First-principles data

According to r²SCAN, Fe2IrZn (P4/mmm) (remark: without LO-TO splitting) has a highest Γ-point phonon frequency of 270 1/cm.
According to AM05, BaBTe3 (P1) has an effective mass of electrons of 0.92 m₀.